Calculated properties

Crystal & Space group & Case & Theory & Remark & Result & measured \\
\hline
C8H5BrN2O6 & P-1 & - & HSE06+D3(BJ) & doubtful: it includes the strain energy of another functional's geometry & ΔEf -0.2 eV per atom & - \\
SrSbVO5 & P-1 & - & HSE06 hybrid DFT & - & theoretical band gap 3.5 eV & - \\
hexagonal WO3 & P6/mmm & +3.38% shear strain between [1-100] and [0001] & r2SCAN meta-GGA & - & effective mass of electrons 0.28 m0 & unstrained WO3 (P21/c): electron mass 0.9 m_e (298 K, approximate value) \\
AlMg5Ag4 & P4/mmm & - & DFT (PBEsol) & - & ΔEf -0.2 eV per atom & - \\
NiFe3Cr4 & P-4m2 & - & r2SCAN meta-GGA & doubtful & theoretical band gap 0.0 eV & - \\
CrCaCl6 & R-3 & - & r²SCAN+rVV10 & - & magnetization M 0.2 μB/atom & - \\
SrO2 & I4/mmm & -2% uniaxial strain along [100] & r²SCAN+SOC & - & theoretical band gap 3.5 eV & - \\
Mg3Cu2Zn2P4 & P-3m1 & -2.4% uniaxial strain along [11-20] & MVS & - & near-Fermi-level density of states (DOS, window half-width ≈ 0.4 eV) 0.042 states/eV per atom & - \\